* InAl3P4 (P-43m), Sn on Al's site, an ordered alloy: DD-RSH-CAM (remark: this method missed its lab check) transition level above valence band (+1/0) 2.36 eV, transition level below conduction band (+1/0) 0.19 eV
* AlSb, Bi-for-Al substitution, with the pure elements as reservoirs: rev-vdW-DF2 with HSE06 band edges (remark: not checked against measurements) formation energy with Fermi level in mid gap 1.74 eV, most stable charge with Fermi level in mid gap 0.00 e